DFT results

formula, case, functional, remark, result
a-HfO2 on a-InGaZnO4, O atom (bonded to 3 Ga at 1.88 to 2.00 Å; 2.9 Å from the defect's centre; 4.8 Å into the amorphous InGaZnO4 from the interface) at an O vacancy (charge 0; 6.5 Å into the amorphous InGaZnO4 from the interface) in a stack, HSE06 ΔSCF, atoms' shifts narrowly missed their lab check; one small model of the interface, core-level O 1s binding-energy shift (relative to the mean line inside the amorphous InGaZnO4 without the defect) 0.72 eV
SiCl2N(CH3)2(ads) → SiClN(CH3)2(ads) + Cl(ads) on Si-terminated tetragonal MoSi2(112), -, harmonic transition-state theory on optB88-vdW//rev-vdW-DF2, the same calculation in rev-vdW-DF2 missed its lab check on barriers, "log10 of the forward rate constant in s⁻¹ (200 °C) 10.3; log10 of the forward rate constant in s⁻¹ (300 °C) 10.8; log10 of the forward rate constant in s⁻¹ (400 °C) 11.1; log10 of the backward rate constant in s⁻¹ (300 °C, per site at unit coverages) 9.5"